Calculated properties

When the band of the antisymmetric Hf-Cl stretch of Cl bonded to Hf (one mode per cell) at the reacting site before the step O-H* + O-HfCl3* → (O)2HfCl2* + HCl (earlier: HfCl4 binds at O-H and loses Cl as HCl) on hydroxyl-covered (0001) face of alpha-Al$_{2}$O$_{3}$ with 15.3 bridged OH groups/nm² (1.4 nm² cell) is calculated with GGA-PBEsol (remark: such values missed their lab check in r2SCAN+rVV10; less sure, as it couples to atoms that were held), the harmonic wavenumber is 302 cm-1.

We ran r²SCAN+rVV10 on the band of the antisymmetric deformation of GeH3 bonded to Ge (2 modes per cell) at the reacting site after the step GeH4(g) → GeH3* + H* (at the two atoms of one dimer (bare Ge and bare Ge)) on otherwise H-covered Si(001)-2×1 (2.4 nm² cell) (remark: the product may have lower forms) and found that its harmonic wavenumber (intensity-weighted mean) is 876 cm-1 and its harmonic wavenumber with D in place of H is 623 cm-1.

When the band of the symmetric C-H stretch of CH3 bonded to N (3 modes per cell) at the reacting site after the step Hf(NEtMe)4 → Hf(NEtMe)3* + NEtMe* on clean β-Si$_{3}$N$_{4}$(0001) surface (1.5 nm² cell) is calculated with GGA-PBEsol (remark: such values missed their lab check in r2SCAN+rVV10; the product may have lower forms), the harmonic wavenumber (intensity-weighted mean) is 2887 cm-1.

We ran r²SCAN+rVV10 on the band of the Si-O stretch of OH bonded to Si (mixed with the motion of the slab's own bonds; one mode per cell) at the reacting site before the step O-H* + O-SiCl3* → (O)2SiCl2* + HCl (earlier: SiCl4 binds at O-H and loses Cl as HCl) on amorphous SiO2 with 4.1 OH per nm² (1.5 nm² cell) (remark: such values missed their lab check in r2SCAN+rVV10; one small patch, and a learned potential made the glass) and found that its harmonic wavenumber is 936 cm-1 and its harmonic wavenumber with D in place of H is 927 cm-1.

We ran r²SCAN+rVV10 on a gain peak (mostly the O-H stretch of hydrogen-bonded OH bonded to two Hf; the higher in wavenumber of 2 such) in the infrared difference spectrum (after less before, reacting groups only, field normal to the surface, 20 cm-1 line width) of the step O-H* + HfI4 → O-HfI3* + HI on hydroxylated ($\bar{1}$11) surface of monoclinic HfO$_{2}$ with 2.3 terminal OH/nm² and 2.3 bridging OH/nm² (1.3 nm² cell) (remark: such values missed their lab check in r2SCAN+rVV10; the product may have lower forms) and found that its harmonic wavenumber is 3545 cm-1.